DFT results

compound, symmetry, method, result, experiment
AsSb, C2/m, PBEsol+D3(BJ), average DOS within approximately ±0.2 eV of the Fermi level 0.087 states/eV per atom, -
Dy2BiO2, "I4/mmm, no. 139", EV93, calculated VBM–CBM gap 0.0 eV, "band gap = 0 eV (ThCr2Si2 type, a metal, no gap)"